[DFT-PBEsol] hexagonal CoFe (P6̄m2), Ni dopant on a Fe site, 1 in 18 (remark: doubtful: it relaxed to a cell whose proportions differ from the given one's by over 8%): density of states within about 0.4 eV of the Fermi level = 1.528 states/eV per atom, spin polarisation near the Fermi level = 18.06 %, net spin moment of the cell = 21.27 μB, largest spin moment on one atom = 1.839 μB
[DFT-HSE06] rhombohedral Mg₂Cd₃S₄Se (R3m), Mn dopant on a Cd site (site 3 of 3), 16.7% Mn: calculated widest gap near the Fermi level = 2.155 eV, calculated gap between filled and empty levels = 2.155 eV, net spin moment of the cell = 5 μB, largest spin moment on one atom = 4.528 μB
[DFT-HSE06] tetragonal Sr₂Cu₄GeP₃ (P4̄m2), neutral Ge self-interstitial, 40-atom cell: density of states within about 0.4 eV of the Fermi level = 0.226 states/eV per atom
[MS-PBEl] tetragonal Ba₂Ag₄BiAs₃ (P4̄m2), neutral Kr interstitial, 30-atom cell: density of states within about 0.4 eV of the Fermi level = 0.258 states/eV per atom
[DFT-r2SCAN] Ca5Bi3O12 (P-62m), neutral Bi vacancy, 40-atom cell, from the pure elements (remark: doubtful: the cell, or its vacuum, may be too small for this result): defect formation energy = 6.90 eV
[DFT-PBEsol] cubic Li₈Rh₄Al₃Ga (P4̄3m): volume = 13.2 Å³/atom
[DFT-HSE06] monoclinic Ba₃Au₉Sn₂ (C2/m), neutral missing Sn atom, 28-atom cell: density of states within about 0.4 eV of the Fermi level = 0.320 states/eV per atom
[DFT-r2SCAN] Pt2Ni3 (I4/mmm): lattice constant a = 2.688 Å, lattice constant c = 17.45 Å
[DFT-HSE06] orthorhombic LaZrCu (Cmcm) (remark: doubtful: it includes the strain energy of another functional's geometry): energy of formation = -0.02 eV/atom
[DFT-HSE06] (010) monoclinic K₄ThO₄ surface (C2/m), 3.7 Å film: calculated band gap = 2.11 eV
[MACE-MPA-0 (machine-learned potential)] tetragonal Zr₁₂In₃Ga (P4/mmm), neutral Zr-on-In antisite (site 1 of 2), 32-atom cell, from the pure elements: defect formation energy = 1.35 eV
[DFT-PBEsol] tetragonal Ba₂CoZnN (P4/mmm), Mg dopant on a Zn site, 1 in 6: density of states within about 0.4 eV of the Fermi level = 0.612 states/eV per atom
[DFT-r2SCAN] rhombohedral Zr₃N (R3̄c): density of states within about 0.2 eV of the Fermi level = 0.758 states/eV per atom
[DFT-PBEsol] anti-K2NiF4-type K₄OBr₂: energy of formation = -1.53 eV/atom
[DFT-PBEsol] (0001) hexagonal TaCo₃ surface (P6₃/mmc), 6.2 Å film: surface energy = 2.92 J/m2
[DFT-r2SCAN] (100) tetragonal YTaGe surface (P4/nmm), 8.0 Å film: calculated band gap = 0.00 eV